r²SCAN gives the (010) surface of Ag2AuGe2Si3P6 (Cm) a work function of 4.64 eV.
r²SCAN gives a NiSn(21-30) slab (P63/mmc) (non-spin-polarized) a work function of 4.58 eV.
r²SCAN gives a HfO3Zr2(10-11) slab (P-62m) a work function of 3.16 eV.
r²SCAN gives a H2Mo(111) slab (Fm-3m) a work function of 4.41 eV.